We ran r²SCAN on Fe₂MnPd (I4/mmm) (remark: not the ground state) and found that its second-order elastic constant C33 is 191.6 GPa, its second-order elastic constant C44 is 73.80 GPa and its highest spin moment of any atom is 3.832 μ_B.
We ran PBEsol on BaSrPt2As2 (P-3m1) and found that its second-order elastic constant C33 is 91.87 GPa, its second-order elastic constant C44 is 28.92 GPa, its Drude plasma energy ħω_p averaged over directions is 4.521 eV, its in-plane Drude plasma frequency is 5.436 eV, its unscreened plasma frequency along c is 1.494 eV and its directionally averaged resistivity–mean free path product is 14.35 10⁻¹⁶ Ω m².
When NiRu₅ (P6̄m2) is calculated with HSE06, the second-order elastic constant C33 is 634.5 GPa, the second-order elastic constant C44 is 154.1 GPa, the Poisson's ratio from the Hill-averaged bulk and shear moduli is 0.266, the isotropic aggregate VP is 6.865 km/s, the polycrystalline shear wave velocity is 3.877 km/s and the θD^el is 548.2 K.
When HfNScSn (P3̄m1) is calculated with PBEsol, the second-order elastic constant C33 is 255.7 GPa, the second-order elastic constant C44 is 88.39 GPa, the Poisson's ratio from the Hill-averaged bulk and shear moduli is 0.241, the isotropic aggregate VP is 5.322 km/s, the polycrystalline shear wave velocity is 3.110 km/s and the θD^el is 404.4 K.